First-principles data

tetragonal AuO [I4_1/a, No. 88], N replacing O (N_O), sublattice concentration 1/16; LDA; total magnetic moment per cell: 1 μB; largest single-site spin moment (m_max): 0.251 μB
orthorhombic CaTiO3 [Pnma], Bi substituting for Ca, 12.5% Bi; r2SCAN (remark: doubtful: the moment doesn't fit the electron count, so bands are partly filled on this k-mesh); total magnetic moment per cell: 0.569 μB; largest single-site spin moment (m_max): 0.070 μB
monoclinic Ga2Al2P3As [Pm, No. 6], neutral vacancy on the P sublattice (V_P) (site 3 of 3), periodic cell with 32 atoms; r2SCAN+D3(BJ)-ATM (remark: doubtful); total magnetic moment per cell: 0.333 μB; largest single-site spin moment (m_max): 0.066 μB
post-perovskite MgGeO3 [Cmcm], In substituting for Ge, 25% In; r2SCAN; total magnetic moment per cell: 1 μB; largest single-site spin moment (m_max): 0.214 μB
antiperovskite Rb3AuO [Pm-3m, No. 221], N replacing O (N_O), sublattice concentration 1/7; r2SCAN; total magnetic moment per cell: 1 μB; largest single-site spin moment (m_max): 1.060 μB
monoclinic Sr3SeTe2 [C2/m, No. 12], P replacing Se (P_Se), sublattice concentration 1/5; LMBJ; total magnetic moment per cell: 1 μB; largest single-site spin moment (m_max): 0.329 μB
orthorhombic ordered Rb0.5Li0.5Cl [Cmcm, No. 63], neutral vacancy on the Rb sublattice (V_Rb), periodic cell with 48 atoms; HSE06 (remark: doubtful); total magnetic moment per cell: 1 μB
trigonal Ba3CaFe2O9 [P-3m1, No. 164], Ga replacing Fe (Ga_Fe), sublattice concentration 1/6; vdW-DF-C09; total magnetic moment per cell: 1 μB; largest single-site spin moment (m_max): 2.234 μB